{"compound": "Ba3B2O6", "space_group": "R-3c", "method": "DFT (r2SCAN)", "magnetic moment per atom [μ_B/atom]": 0.0}
{"compound": "TaHfBa2O6", "space_group": "P4/mmm", "system": "(100)-oriented surface", "method": "DFT (r2SCAN)", "surface formation energy [J m⁻²]": 1.2}